Simulation summary

vdW-DF2 predicts that a neutral interstitial He atom (He_i) in TlMnAlF6 [P312] (27-atom cell) has a net spin moment of the cell of 15 μB and a largest spin moment on one atom of 4.547 μB.